{"compound": "gaseous GaCl2", "system": "name: gallium dichloride", "method": "binary-encounter-Bethe (BEB) theory on G0W0 levels//ωB97X-D3(BJ)", "remark": "not checked against measurements", "Maxwellian electron-impact ionization rate coefficient at Te = 2 eV [m³/s]": 2.5e-16, "Maxwellian electron-impact ionization rate coefficient at Te = 3 eV [m³/s]": 2.1e-15, "Maxwellian electron-impact ionization rate coefficient at Te = 5 eV [m³/s]": 1.4e-14, "Maxwellian electron-impact ionization rate coefficient at Te = 10 eV [m³/s]": 7.3e-14}
{"compound": "gaseous Ta(CH2SiMe3)Cl4", "system": "name: tetrachloro(trimethylsilylmethyl)tantalum", "method": "binary-encounter-Bethe (BEB) theory on Hartree-Fock orbitals with an ωB97M-V threshold", "remark": "not checked against measurements", "Maxwellian electron-impact ionization rate coefficient at Te = 2 eV [m³/s]": 3.9e-16, "Maxwellian electron-impact ionization rate coefficient at Te = 3 eV [m³/s]": 4.2e-15, "Maxwellian electron-impact ionization rate coefficient at Te = 5 eV [m³/s]": 3.3e-14, "Maxwellian electron-impact ionization rate coefficient at Te = 10 eV [m³/s]": 1.9e-13}
{"compound": "gaseous YF3", "system": "name: yttrium trifluoride", "method": "binary-encounter-Bethe (BEB) theory on G0W0 levels//ωB97X-D3(BJ)", "remark": "not checked against measurements", "Maxwellian electron-impact ionization rate coefficient at Te = 2 eV [m³/s]": 4e-17, "Maxwellian electron-impact ionization rate coefficient at Te = 3 eV [m³/s]": 5.7e-16, "Maxwellian electron-impact ionization rate coefficient at Te = 5 eV [m³/s]": 5.4e-15, "Maxwellian electron-impact ionization rate coefficient at Te = 10 eV [m³/s]": 3.7e-14}
{"compound": "gaseous HfH2F2", "system": "name: difluorodihydridohafnium", "method": "binary-encounter-Bethe (BEB) theory on G0W0 levels//ωB97X-D3(BJ)", "remark": "not checked against measurements", "Maxwellian electron-impact ionization rate coefficient at Te = 2 eV [m³/s]": 1e-16, "Maxwellian electron-impact ionization rate coefficient at Te = 3 eV [m³/s]": 1.1e-15, "Maxwellian electron-impact ionization rate coefficient at Te = 5 eV [m³/s]": 7.9e-15, "Maxwellian electron-impact ionization rate coefficient at Te = 10 eV [m³/s]": 4.5e-14}
{"compound": "gaseous Ni(OH)(hfac)", "system": "name: (hexafluoroacetylacetonato)(hydroxo)nickel", "method": "binary-encounter-Bethe (BEB) theory on G0W0 levels//ωB97X-D3(BJ)", "remark": "not checked against measurements", "Maxwellian electron-impact ionization rate coefficient at Te = 2 eV [m³/s]": 1.9e-16, "Maxwellian electron-impact ionization rate coefficient at Te = 3 eV [m³/s]": 2e-15, "Maxwellian electron-impact ionization rate coefficient at Te = 5 eV [m³/s]": 1.6e-14, "Maxwellian electron-impact ionization rate coefficient at Te = 10 eV [m³/s]": 1.1e-13}
{"compound": "gaseous HfEt(NMe2)2", "system": "name: bis(dimethylamido)(ethyl)hafnium", "method": "binary-encounter-Bethe (BEB) theory on G0W0 levels//ωB97X-D3(BJ)", "remark": "not checked against measurements", "Maxwellian electron-impact ionization rate coefficient at Te = 2 eV [m³/s]": 2.5e-15, "Maxwellian electron-impact ionization rate coefficient at Te = 3 eV [m³/s]": 1.2e-14, "Maxwellian electron-impact ionization rate coefficient at Te = 5 eV [m³/s]": 5.6e-14, "Maxwellian electron-impact ionization rate coefficient at Te = 10 eV [m³/s]": 2.4e-13}
{"compound": "gaseous Mo(EtCp)(CO)2", "system": "name: dicarbonyl(ethylcyclopentadienyl)molybdenum", "method": "binary-encounter-Bethe (BEB) theory on Hartree-Fock orbitals with an ωB97M-V threshold", "remark": "not checked against measurements; its ionization threshold is unsure", "Maxwellian electron-impact ionization rate coefficient at Te = 2 eV [m³/s]": 1.6e-15, "Maxwellian electron-impact ionization rate coefficient at Te = 3 eV [m³/s]": 8.4e-15}
{"compound": "gaseous PhNO2", "system": "name: nitrobenzene", "method": "binary-encounter-Bethe (BEB) theory on G0W0 levels//ωB97X-D3(BJ)", "remark": "not checked against measurements", "Maxwellian electron-impact ionization rate coefficient at Te = 2 eV [m³/s]": 3.4e-16, "Maxwellian electron-impact ionization rate coefficient at Te = 3 eV [m³/s]": 2.9e-15, "Maxwellian electron-impact ionization rate coefficient at Te = 5 eV [m³/s]": 2e-14, "Maxwellian electron-impact ionization rate coefficient at Te = 10 eV [m³/s]": 1.1e-13}
{"compound": "gaseous AlH(nBu)", "system": "name: butylhydridoaluminium", "method": "binary-encounter-Bethe (BEB) theory on G0W0 levels//ωB97X-D3(BJ)", "remark": "not checked against measurements", "Maxwellian electron-impact ionization rate coefficient at Te = 2 eV [m³/s]": 8.7e-16, "Maxwellian electron-impact ionization rate coefficient at Te = 3 eV [m³/s]": 5.2e-15, "Maxwellian electron-impact ionization rate coefficient at Te = 5 eV [m³/s]": 2.8e-14, "Maxwellian electron-impact ionization rate coefficient at Te = 10 eV [m³/s]": 1.3e-13}
{"compound": "gaseous SiCpH", "system": "name: (cyclopentadienyl)hydridosilicon", "method": "binary-encounter-Bethe (BEB) theory on G0W0 levels//ωB97X-D3(BJ)", "remark": "not checked against measurements", "Maxwellian electron-impact ionization rate coefficient at Te = 2 eV [m³/s]": 9e-16, "Maxwellian electron-impact ionization rate coefficient at Te = 3 eV [m³/s]": 5.7e-15, "Maxwellian electron-impact ionization rate coefficient at Te = 5 eV [m³/s]": 3e-14, "Maxwellian electron-impact ionization rate coefficient at Te = 10 eV [m³/s]": 1.3e-13}
{"compound": "gaseous MeCHO", "system": "name: acetaldehyde", "method": "binary-encounter-Bethe (BEB) theory on G0W0 levels//ωB97X-D3(BJ)", "remark": "not checked against measurements", "Maxwellian electron-impact ionization rate coefficient at Te = 2 eV [m³/s]": 8.2e-17, "Maxwellian electron-impact ionization rate coefficient at Te = 3 eV [m³/s]": 8e-16, "Maxwellian electron-impact ionization rate coefficient at Te = 5 eV [m³/s]": 6.3e-15, "Maxwellian electron-impact ionization rate coefficient at Te = 10 eV [m³/s]": 3.8e-14}
{"compound": "gaseous SiMe(NH2)", "system": "name: amido(methyl)silicon", "method": "binary-encounter-Bethe (BEB) theory on G0W0 levels//ωB97X-D3(BJ)", "remark": "not checked against measurements", "Maxwellian electron-impact ionization rate coefficient at Te = 2 eV [m³/s]": 5.4e-16, "Maxwellian electron-impact ionization rate coefficient at Te = 3 eV [m³/s]": 3.4e-15, "Maxwellian electron-impact ionization rate coefficient at Te = 5 eV [m³/s]": 1.8e-14, "Maxwellian electron-impact ionization rate coefficient at Te = 10 eV [m³/s]": 8e-14}